DFT results

SevenNet-l3i5+D3(BJ) (machine-learned potential) gives ScIn2AlO6 (R3) (R3 order with 100% unlike pairs) an energy relative to the R3 order with 42% unlike pairs of -1.854 meV/atom.